Relaxed structures from a DFT study of Si3H8 adsorbed on Si-terminated NbSi2(10-12) precovered with 16.3 F per nm²

They can include metastable forms and reference structures, such as a clean host or a free molecule. Learned potentials proposed many of the starting structures, and made any amorphous part.

A slab (F25H8Nb27Si63), relaxed in rev-vdW-DF2 with the first 45 atoms held:
123
Lattice="14.3393 0 0 -4.658 10.7008 0 0 0 27.5" pbc="T T F"
Si 10.837 1.617 6
Si 6.56 2.243 6.037
Si -0.275 5.184 6
Si 9.787 5.81 6.037
Si 2.952 8.751 6
Si -1.325 9.377 6.037
Si 13.782 0.504 6.487
Si 2.67 4.071 6.487
Si 5.897 7.638 6.487
Nb 8.364 0.541 6.881
Si 4.105 1.081 6.863
Nb 11.592 4.108 6.881
Si 7.332 4.648 6.863
Nb 0.479 7.674 6.881
Si 10.559 8.215 6.863
Nb 0.284 2.986 7.313
Nb 3.511 6.553 7.313
Nb 6.738 10.12 7.313
Nb 1.702 0.082 7.744
Nb 4.929 3.648 7.744
Nb 8.156 7.215 7.744
Si 9.119 3.031 7.763
Si -1.993 6.598 7.763
Si 1.234 10.165 7.763
Si 12.238 1.901 8.138
Si 1.126 5.468 8.138
Si 4.353 9.035 8.138
Si 6.803 2.023 8.588
Si 2.526 2.649 8.626
Si 10.03 5.59 8.588
Si 5.753 6.216 8.626
Si -1.082 9.157 8.588
Si 8.981 9.783 8.626
Si 9.748 0.911 9.076
Si -1.364 4.478 9.076
Si 1.863 8.045 9.076
Nb 4.331 0.947 9.47
Si 0.071 1.487 9.451
Nb 7.558 4.514 9.47
Si 3.298 5.054 9.451
Nb 10.785 8.081 9.47
Si 6.525 8.621 9.451
Nb 10.589 3.393 9.901
Nb -0.523 6.96 9.901
Nb 2.704 10.526 9.901
Nb 11.982 0.509 10.269
Si 5.114 3.393 10.346
Nb 0.892 4.067 10.339
Si 8.319 6.989 10.346
Nb 4.095 7.61 10.365
Si -2.778 10.569 10.415
Si 11.398 5.878 10.706
Si 8.189 2.31 10.771
Si 0.308 9.44 10.776
Si 1.676 6.501 11.038
Si 12.866 3.105 11.19
Si 5.995 6.013 11.191
Si 9.22 9.614 11.167
Si 4.95 10.17 11.219
Si 2.771 2.398 11.257
Si 8.95 4.932 11.649
Si 5.753 1.334 11.701
Si -2.143 8.467 11.664
Nb 3.594 4.897 11.935
Nb 0.263 1.355 12.043
Nb 6.793 8.517 11.972
Si 10.347 1.819 12.077
Si -0.856 5.515 12.085
Si 2.397 9.265 12.125
Nb 6.688 3.826 12.446
Nb 9.86 7.405 12.391
Nb 3.502 0.23 12.554
Si 12.319 0.049 12.823
Nb 11.135 4.433 12.83
Nb 7.997 0.82 12.941
Nb 0.08 7.921 12.879
Si 1.161 4.489 13.022
Si 2.777 7.144 12.989
Si 12.347 2.229 13.573
F 4.542 3.799 13.616
F 7.769 7.297 13.558
F 0.636 2.992 13.674
F 5.464 8.414 13.732
F 9.822 8.944 14.113
Si -3.957 10.55 14.121
Si 3.961 2.215 14.242
Si 7.122 5.754 14.189
Si 4.574 9.691 14.408
Si -2.898 6.713 14.492
F -2.384 10.106 14.469
Si 8.15 3.216 14.59
F 9.711 3.864 14.575
F -1.397 7.477 14.554
Si 0.367 10.352 14.647
F 6.573 0.27 14.73
Si 1.795 5.904 14.782
F 8.74 1.67 14.893
F 11.974 5.174 14.882
F 0.803 8.745 14.87
F 5.793 6.212 14.95
F 2.721 2.728 15.12
F 12.548 2.323 15.168
F 5.167 2.3 15.319
F 8.25 5.856 15.342
F 3.643 8.796 15.38
F 5.695 10.279 15.396
F 0.216 0.308 15.57
F 3.071 5.453 15.635
F 0.717 6.248 15.915
F 10.86 7.188 15.898
F 7.616 3.462 16.075
H 8.002 8.638 16.109
F -0.209 10.575 16.122
H 4.845 7.545 17.635
Si 7.795 8.817 17.581
H 7.331 10.222 17.804
H 6.591 5.905 18.034
H -3.413 9.268 18.124
Si 6.154 7.306 18.313
H 10.18 7.037 18.74
Si 9.811 8.483 18.734
H 5.962 7.459 19.787
H 9.633 8.929 20.148

A slab (F25H8Nb27Si63), relaxed in rev-vdW-DF2 with the first 45 atoms held:
123
Lattice="14.3393 0 0 -4.658 10.7008 0 0 0 27.5" pbc="T T F"
Si 10.837 1.617 6
Si 6.56 2.243 6.037
Si -0.275 5.184 6
Si 9.787 5.81 6.037
Si 2.952 8.751 6
Si -1.325 9.377 6.037
Si 13.782 0.504 6.487
Si 2.67 4.071 6.487
Si 5.897 7.638 6.487
Nb 8.364 0.541 6.881
Si 4.105 1.081 6.863
Nb 11.592 4.108 6.881
Si 7.332 4.648 6.863
Nb 0.479 7.674 6.881
Si 10.559 8.215 6.863
Nb 0.284 2.986 7.313
Nb 3.511 6.553 7.313
Nb 6.738 10.12 7.313
Nb 1.702 0.082 7.744
Nb 4.929 3.648 7.744
Nb 8.156 7.215 7.744
Si 9.119 3.031 7.763
Si -1.993 6.598 7.763
Si 1.234 10.165 7.763
Si 12.238 1.901 8.138
Si 1.126 5.468 8.138
Si 4.353 9.035 8.138
Si 6.803 2.023 8.588
Si 2.526 2.649 8.626
Si 10.03 5.59 8.588
Si 5.753 6.216 8.626
Si -1.082 9.157 8.588
Si 8.981 9.783 8.626
Si 9.748 0.911 9.076
Si -1.364 4.478 9.076
Si 1.863 8.045 9.076
Nb 4.331 0.947 9.47
Si 0.071 1.487 9.451
Nb 7.558 4.514 9.47
Si 3.298 5.054 9.451
Nb 10.785 8.081 9.47
Si 6.525 8.621 9.451
Nb 10.589 3.393 9.901
Nb -0.523 6.96 9.901
Nb 2.704 10.526 9.901
Nb 11.982 0.509 10.264
Si 5.114 3.393 10.347
Nb 0.892 4.068 10.339
Si 8.32 6.988 10.347
Nb 4.095 7.609 10.366
Si -2.78 10.569 10.414
Si 11.396 5.879 10.707
Si 8.189 2.309 10.773
Si 0.31 9.441 10.774
Si 1.676 6.502 11.038
Si 12.866 3.109 11.188
Si 5.994 6.01 11.192
Si 9.22 9.611 11.165
Si 4.95 10.169 11.217
Si 2.768 2.396 11.253
Si 5.757 1.333 11.702
Si 8.95 4.931 11.65
Si -2.144 8.467 11.664
Nb 3.587 4.893 11.934
Nb 0.257 1.357 12.045
Nb 6.792 8.515 11.972
Si 10.35 1.817 12.074
Si -0.856 5.517 12.088
Si 2.401 9.264 12.126
Nb 6.69 3.824 12.449
Nb 9.859 7.406 12.395
Nb 3.504 0.231 12.551
Si 12.32 0.049 12.812
Nb 11.138 4.438 12.831
Nb 8.006 0.817 12.944
Nb 0.078 7.926 12.877
Si 1.158 4.509 13.043
Si 2.777 7.142 12.991
Si 12.331 2.228 13.576
F 4.536 3.799 13.614
F 7.763 7.296 13.564
F 0.639 2.994 13.658
F 5.458 8.408 13.725
F 9.805 8.944 14.118
Si -3.965 10.549 14.121
Si 3.966 2.212 14.233
Si 7.111 5.755 14.198
Si 4.597 9.695 14.424
Si -2.898 6.726 14.5
F -2.39 10.107 14.466
Si 8.158 3.218 14.591
F 9.712 3.881 14.578
F -1.39 7.482 14.558
Si 0.372 10.367 14.64
F 6.58 0.283 14.728
Si 1.808 5.919 14.803
F 8.761 1.676 14.891
F 11.978 5.185 14.885
F 5.774 6.207 14.948
F 0.816 8.763 14.851
F 2.722 2.705 15.115
F 12.472 2.275 15.181
F 5.17 2.304 15.313
F 8.227 5.866 15.36
F 3.672 8.813 15.411
F 5.749 10.259 15.393
F 0.203 0.296 15.572
F 3.076 5.417 15.642
F 0.799 6.408 15.946
F 10.863 7.205 15.904
F 7.621 3.455 16.076
H 0.409 3.737 16.142
F -0.203 10.579 16.117
Si 0.226 3.484 17.611
H 11.42 4.092 17.633
H 0.047 2.011 17.785
H -1.567 6.079 17.984
H 3.367 3.511 18.203
Si -1.699 4.627 18.31
H 2.318 5.66 18.647
Si 2.152 4.181 18.756
H -1.868 4.482 19.787
H 2.015 3.821 20.198

A slab (F25H8Nb27Si63), relaxed in rev-vdW-DF2 with the first 45 atoms held:
123
Lattice="14.3393 0 0 -4.658 10.7008 0 0 0 27.5" pbc="T T F"
Si 10.837 1.617 6
Si 6.56 2.243 6.037
Si -0.275 5.184 6
Si 9.787 5.81 6.037
Si 2.952 8.751 6
Si -1.325 9.377 6.037
Si 13.782 0.504 6.487
Si 2.67 4.071 6.487
Si 5.897 7.638 6.487
Nb 8.364 0.541 6.881
Si 4.105 1.081 6.863
Nb 11.592 4.108 6.881
Si 7.332 4.648 6.863
Nb 0.479 7.674 6.881
Si 10.559 8.215 6.863
Nb 0.284 2.986 7.313
Nb 3.511 6.553 7.313
Nb 6.738 10.12 7.313
Nb 1.702 0.082 7.744
Nb 4.929 3.648 7.744
Nb 8.156 7.215 7.744
Si 9.119 3.031 7.763
Si -1.993 6.598 7.763
Si 1.234 10.165 7.763
Si 12.238 1.901 8.138
Si 1.126 5.468 8.138
Si 4.353 9.035 8.138
Si 6.803 2.023 8.588
Si 2.526 2.649 8.626
Si 10.03 5.59 8.588
Si 5.753 6.216 8.626
Si -1.082 9.157 8.588
Si 8.981 9.783 8.626
Si 9.748 0.911 9.076
Si -1.364 4.478 9.076
Si 1.863 8.045 9.076
Nb 4.331 0.947 9.47
Si 0.071 1.487 9.451
Nb 7.558 4.514 9.47
Si 3.298 5.054 9.451
Nb 10.785 8.081 9.47
Si 6.525 8.621 9.451
Nb 10.589 3.393 9.901
Nb -0.523 6.96 9.901
Nb 2.704 10.526 9.901
Nb 11.983 0.509 10.269
Si 5.114 3.394 10.346
Nb 0.892 4.067 10.339
Si 8.32 6.988 10.346
Nb 4.095 7.61 10.365
Si -2.778 10.569 10.415
Si 11.398 5.877 10.705
Si 8.189 2.31 10.771
Si 0.308 9.44 10.777
Si 1.675 6.502 11.039
Si 12.866 3.106 11.19
Si 5.996 6.013 11.19
Si 9.221 9.613 11.167
Si 4.951 10.169 11.218
Si 2.771 2.399 11.255
Si 8.949 4.931 11.649
Si 5.754 1.335 11.7
Si -2.143 8.467 11.664
Nb 3.593 4.898 11.935
Nb 0.263 1.355 12.043
Nb 6.795 8.516 11.973
Si 10.347 1.819 12.075
Si -0.856 5.518 12.086
Si 2.397 9.263 12.126
Nb 6.688 3.826 12.447
Nb 9.861 7.403 12.39
Nb 3.504 0.232 12.555
Si 12.325 0.045 12.823
Nb 11.135 4.433 12.828
Nb 8 0.819 12.939
Nb 0.079 7.923 12.882
Si 1.162 4.487 13.019
Si 2.775 7.142 12.993
Si 12.345 2.225 13.569
F 4.539 3.802 13.615
F 7.768 7.293 13.562
F 0.638 2.99 13.673
F 5.466 8.416 13.731
F 9.838 8.941 14.114
Si -3.954 10.551 14.119
Si 3.962 2.218 14.242
Si 7.108 5.756 14.197
Si 4.578 9.693 14.411
Si -2.901 6.702 14.492
F -2.377 10.119 14.467
Si 8.153 3.219 14.588
F 9.709 3.878 14.576
F -1.412 7.486 14.561
Si 0.373 10.358 14.647
F 6.581 0.272 14.726
Si 1.774 5.907 14.783
F 8.752 1.675 14.885
F 11.989 5.166 14.875
F 5.77 6.21 14.943
F 0.801 8.749 14.874
F 2.724 2.727 15.124
F 12.546 2.324 15.164
F 5.173 2.306 15.313
F 8.221 5.86 15.364
F 3.662 8.803 15.398
F 5.707 10.292 15.383
F 0.216 0.308 15.569
F 3.046 5.461 15.644
F 0.687 6.243 15.911
F 10.836 7.148 15.898
F 7.618 3.454 16.075
H 8.069 8.728 16.073
F -0.19 10.591 16.125
H -2.461 9.34 17.228
Si 7.69 8.865 17.512
H 6.442 8.072 17.729
H 7.406 10.305 17.786
H 9.75 6.695 18.622
Si -2.986 9.456 18.62
H 1.342 0.188 18.88
Si 9.436 8.132 18.895
H -1.907 9.034 19.563
H 8.982 8.241 20.318

A slab (F25H8Nb27Si63), relaxed in rev-vdW-DF2 with the first 45 atoms held:
123
Lattice="14.3393 0 0 -4.658 10.7008 0 0 0 27.5" pbc="T T F"
Si 10.837 1.617 6
Si 6.56 2.243 6.037
Si -0.275 5.184 6
Si 9.787 5.81 6.037
Si 2.952 8.751 6
Si -1.325 9.377 6.037
Si 13.782 0.504 6.487
Si 2.67 4.071 6.487
Si 5.897 7.638 6.487
Nb 8.364 0.541 6.881
Si 4.105 1.081 6.863
Nb 11.592 4.108 6.881
Si 7.332 4.648 6.863
Nb 0.479 7.674 6.881
Si 10.559 8.215 6.863
Nb 0.284 2.986 7.313
Nb 3.511 6.553 7.313
Nb 6.738 10.12 7.313
Nb 1.702 0.082 7.744
Nb 4.929 3.648 7.744
Nb 8.156 7.215 7.744
Si 9.119 3.031 7.763
Si -1.993 6.598 7.763
Si 1.234 10.165 7.763
Si 12.238 1.901 8.138
Si 1.126 5.468 8.138
Si 4.353 9.035 8.138
Si 6.803 2.023 8.588
Si 2.526 2.649 8.626
Si 10.03 5.59 8.588
Si 5.753 6.216 8.626
Si -1.082 9.157 8.588
Si 8.981 9.783 8.626
Si 9.748 0.911 9.076
Si -1.364 4.478 9.076
Si 1.863 8.045 9.076
Nb 4.331 0.947 9.47
Si 0.071 1.487 9.451
Nb 7.558 4.514 9.47
Si 3.298 5.054 9.451
Nb 10.785 8.081 9.47
Si 6.525 8.621 9.451
Nb 10.589 3.393 9.901
Nb -0.523 6.96 9.901
Nb 2.704 10.526 9.901
Nb 11.982 0.507 10.264
Si 5.113 3.392 10.347
Nb 0.893 4.068 10.34
Si 8.32 6.988 10.348
Nb 4.095 7.608 10.366
Si -2.78 10.569 10.415
Si 11.396 5.881 10.707
Si 8.188 2.309 10.772
Si 0.309 9.441 10.774
Si 1.676 6.501 11.038
Si 12.865 3.111 11.188
Si 5.994 6.01 11.19
Si 9.222 9.609 11.165
Si 4.95 10.168 11.218
Si 2.769 2.396 11.254
Si 8.949 4.932 11.65
Si 5.756 1.332 11.702
Si -2.146 8.467 11.666
Nb 3.59 4.893 11.933
Nb 0.256 1.356 12.047
Nb 6.791 8.514 11.971
Si 10.346 1.816 12.071
Si -0.857 5.519 12.088
Si 2.399 9.265 12.125
Nb 6.689 3.824 12.447
Nb 9.86 7.406 12.398
Nb 3.503 0.23 12.552
Si 12.328 0.04 12.811
Nb 11.137 4.442 12.831
Nb 8.005 0.817 12.943
Nb 0.078 7.926 12.876
Si 1.157 4.503 13.038
Si 2.782 7.144 12.988
Si 12.321 2.221 13.564
F 4.545 3.798 13.612
F 7.763 7.296 13.565
F 0.629 2.995 13.662
F 5.457 8.407 13.725
F 9.808 8.949 14.129
Si -3.963 10.553 14.127
Si 3.964 2.213 14.228
Si 7.11 5.754 14.198
Si 4.596 9.695 14.422
Si -2.896 6.721 14.51
F -2.388 10.11 14.473
Si 8.155 3.218 14.588
F 9.708 3.882 14.576
F -1.391 7.482 14.559
Si 0.374 10.365 14.641
F 6.58 0.286 14.727
Si 1.815 5.915 14.792
F 0.821 8.761 14.848
F 8.761 1.677 14.888
F 11.977 5.179 14.891
F 5.77 6.205 14.944
F 2.714 2.723 15.094
F 12.437 2.269 15.17
F 5.156 2.301 15.32
F 8.223 5.865 15.363
F 3.673 8.814 15.412
F 5.75 10.26 15.389
F 0.209 0.316 15.575
F 3.069 5.419 15.652
F 0.782 6.393 15.918
F 10.87 7.198 15.918
F 7.615 3.453 16.073
F -0.196 10.57 16.121
H 0.307 3.698 16.223
Si 0.194 3.395 17.69
H 2.487 1.168 17.757
H -0.908 2.397 17.854
H 3.346 3.417 18.106
H -1.496 6.071 18.133
Si 2.226 2.48 18.42
Si -0.367 5.372 18.822
H 0.804 6.295 18.883
H 2.177 2.27 19.898
H -0.788 5.043 20.216

A slab (F25H8Nb27Si63), relaxed in rev-vdW-DF2 with the first 45 atoms held:
123
Lattice="14.3393 0 0 -4.658 10.7008 0 0 0 27.5" pbc="T T F"
Si 10.837 1.617 6
Si 6.56 2.243 6.037
Si -0.275 5.184 6
Si 9.787 5.81 6.037
Si 2.952 8.751 6
Si -1.325 9.377 6.037
Si 13.782 0.504 6.487
Si 2.67 4.071 6.487
Si 5.897 7.638 6.487
Nb 8.364 0.541 6.881
Si 4.105 1.081 6.863
Nb 11.592 4.108 6.881
Si 7.332 4.648 6.863
Nb 0.479 7.674 6.881
Si 10.559 8.215 6.863
Nb 0.284 2.986 7.313
Nb 3.511 6.553 7.313
Nb 6.738 10.12 7.313
Nb 1.702 0.082 7.744
Nb 4.929 3.648 7.744
Nb 8.156 7.215 7.744
Si 9.119 3.031 7.763
Si -1.993 6.598 7.763
Si 1.234 10.165 7.763
Si 12.238 1.901 8.138
Si 1.126 5.468 8.138
Si 4.353 9.035 8.138
Si 6.803 2.023 8.588
Si 2.526 2.649 8.626
Si 10.03 5.59 8.588
Si 5.753 6.216 8.626
Si -1.082 9.157 8.588
Si 8.981 9.783 8.626
Si 9.748 0.911 9.076
Si -1.364 4.478 9.076
Si 1.863 8.045 9.076
Nb 4.331 0.947 9.47
Si 0.071 1.487 9.451
Nb 7.558 4.514 9.47
Si 3.298 5.054 9.451
Nb 10.785 8.081 9.47
Si 6.525 8.621 9.451
Nb 10.589 3.393 9.901
Nb -0.523 6.96 9.901
Nb 2.704 10.526 9.901
Nb 11.983 0.51 10.269
Si 5.114 3.393 10.346
Nb 0.892 4.067 10.339
Si 8.321 6.988 10.347
Nb 4.095 7.609 10.365
Si -2.778 10.568 10.415
Si 11.397 5.879 10.706
Si 8.189 2.309 10.77
Si 0.307 9.44 10.777
Si 1.676 6.501 11.038
Si 12.866 3.108 11.191
Si 5.996 6.011 11.19
Si 9.222 9.612 11.167
Si 4.952 10.169 11.217
Si 2.771 2.397 11.255
Si 8.948 4.932 11.649
Si 5.753 1.333 11.701
Si -2.145 8.466 11.666
Nb 3.594 4.897 11.935
Nb 0.264 1.355 12.043
Nb 6.795 8.515 11.972
Si 10.347 1.822 12.075
Si -0.857 5.517 12.087
Si 2.396 9.262 12.125
Nb 6.688 3.823 12.446
Nb 9.859 7.406 12.396
Nb 3.502 0.231 12.556
Si 12.323 0.046 12.823
Nb 11.132 4.439 12.831
Nb 7.999 0.818 12.938
Nb 0.078 7.922 12.88
Si 1.163 4.489 13.021
Si 2.774 7.141 12.992
Si 12.35 2.23 13.56
F 4.541 3.797 13.614
F 7.763 7.292 13.565
F 0.64 2.99 13.671
F 5.458 8.405 13.72
F 9.815 8.946 14.121
Si -3.961 10.55 14.124
Si 3.959 2.216 14.242
Si 7.105 5.752 14.192
Si 4.577 9.688 14.398
Si -2.905 6.72 14.508
F -2.386 10.107 14.47
Si 8.152 3.216 14.589
F 9.706 3.881 14.578
F -1.401 7.484 14.555
Si 0.372 10.355 14.648
F 6.578 0.274 14.729
Si 1.78 5.906 14.785
F 8.762 1.674 14.88
F 11.971 5.179 14.884
F 5.755 6.196 14.923
F 0.81 8.747 14.87
F 2.721 2.73 15.122
F 12.566 2.349 15.152
F 5.166 2.3 15.318
F 5.733 10.284 15.348
F 8.208 5.858 15.367
F 3.675 8.8 15.399
F 0.215 0.312 15.573
F 3.052 5.459 15.645
F 0.695 6.244 15.914
F 10.863 7.194 15.917
F 7.62 3.443 16.077
F -0.202 10.576 16.124
H 8.039 8.791 16.304
H 6.044 7.873 17.302
H 8.338 0.243 17.373
H 11.876 1.165 17.506
Si 7.277 8.671 17.584
Si 11.364 0.099 18.421
H 8.112 7.911 18.56
Si 9.044 0.339 18.687
H 8.707 1.661 19.297
H 3.86 9.956 19.571
H 12.008 0.298 19.757

A slab (F25H8Nb27Si63), relaxed in rev-vdW-DF2 with the first 45 atoms held:
123
Lattice="14.3393 0 0 -4.658 10.7008 0 0 0 27.5" pbc="T T F"
Si 10.837 1.617 6
Si 6.56 2.243 6.037
Si -0.275 5.184 6
Si 9.787 5.81 6.037
Si 2.952 8.751 6
Si -1.325 9.377 6.037
Si 13.782 0.504 6.487
Si 2.67 4.071 6.487
Si 5.897 7.638 6.487
Nb 8.364 0.541 6.881
Si 4.105 1.081 6.863
Nb 11.592 4.108 6.881
Si 7.332 4.648 6.863
Nb 0.479 7.674 6.881
Si 10.559 8.215 6.863
Nb 0.284 2.986 7.313
Nb 3.511 6.553 7.313
Nb 6.738 10.12 7.313
Nb 1.702 0.082 7.744
Nb 4.929 3.648 7.744
Nb 8.156 7.215 7.744
Si 9.119 3.031 7.763
Si -1.993 6.598 7.763
Si 1.234 10.165 7.763
Si 12.238 1.901 8.138
Si 1.126 5.468 8.138
Si 4.353 9.035 8.138
Si 6.803 2.023 8.588
Si 2.526 2.649 8.626
Si 10.03 5.59 8.588
Si 5.753 6.216 8.626
Si -1.082 9.157 8.588
Si 8.981 9.783 8.626
Si 9.748 0.911 9.076
Si -1.364 4.478 9.076
Si 1.863 8.045 9.076
Nb 4.331 0.947 9.47
Si 0.071 1.487 9.451
Nb 7.558 4.514 9.47
Si 3.298 5.054 9.451
Nb 10.785 8.081 9.47
Si 6.525 8.621 9.451
Nb 10.589 3.393 9.901
Nb -0.523 6.96 9.901
Nb 2.704 10.526 9.901
Nb 11.999 0.495 10.294
Nb 0.86 4.072 10.339
Nb 4.1 7.62 10.327
Si 5.087 3.397 10.39
Si 8.336 6.984 10.383
Si -2.775 10.524 10.373
Si 8.205 2.312 10.74
Si 11.453 5.886 10.739
Si 0.363 9.435 10.716
Si 6.045 5.911 11.147
Si 2.766 2.379 11.179
Si 12.858 3.136 11.178
Si 9.251 9.553 11.242
Si 1.736 6.622 11.275
Si 4.936 10.143 11.335
Si 5.783 1.309 11.636
Si 8.946 4.884 11.635
Si -2.211 8.427 11.662
Nb 0.321 1.354 11.994
Nb 6.781 8.399 12.033
Nb 3.479 4.875 12.136
Si -0.806 5.514 12.082
Si 2.464 9.113 12.09
Si 10.384 1.894 12.16
Nb 3.489 0.145 12.442
Nb 6.65 3.763 12.479
Nb 9.835 7.34 12.487
Nb 11.173 4.399 12.845
Nb 0.006 7.982 12.829
Si 12.119 0.01 12.875
Si 4.786 7.08 12.854
Nb 8 0.916 12.959
Si 1.237 3.615 12.969
Si 12.635 2.177 13.372
Si -3.81 10.559 13.932
F 3.746 1.645 13.977
F 0.181 9.934 14.034
Si 3.932 3.334 14.131
F 11.21 6.303 14.111
F 10.071 8.957 14.178
Si 2.694 6.143 14.261
F 0.724 4.158 14.44
F 7.639 4.357 14.355
F 8.778 6.715 14.402
F 1.234 6.963 14.401
F 3.63 7.596 14.378
F 5.562 3.221 14.466
Si 7.345 7.643 14.475
F -2.263 10.315 14.496
Si 8.495 2.906 14.648
F 9.96 3.773 14.631
F 12.485 3.192 14.668
Si -1.613 7.069 14.746
Si 1.731 10.642 14.783
Si 9.361 0.133 15.141
F 5.327 9.34 15.151
F 6.43 6.619 15.323
H 0.32 0.293 15.516
F 10.659 1.045 15.534
F 3.345 3.323 15.62
F -1.162 5.797 15.614
F 7.828 8.682 15.611
F 1.952 9.268 15.587
F 2.823 5.754 15.799
F 5.612 0.846 15.854
F -2.349 7.975 15.857
F 8.28 2.857 16.229
F 8.563 0.138 16.546
H 12.718 0.546 16.802
Si -0.158 0.4 17.047
H 0.51 3.535 16.962
H 9.688 7.904 17.514
Si 0.86 2.375 17.821
H 2.328 2.152 17.912
Si 10.121 9.144 18.206
H -2.752 9.167 18.457
H 0.286 2.542 19.191
H 9.393 9.3 19.502
